Q: What does DFT-LDA give for a (010) slab of TaNb2CN2 in Immm, no. 71 (4.4 Å film)?
A: The N(E) within ~0.2 eV of E_F is 0.480 states/eV per atom.